First-principles data

With GGA-PBE, we obtain for the (10-10) surface of wurtzite BN (t_film = 8.8 Å) a surface energy of 1.94 J/m².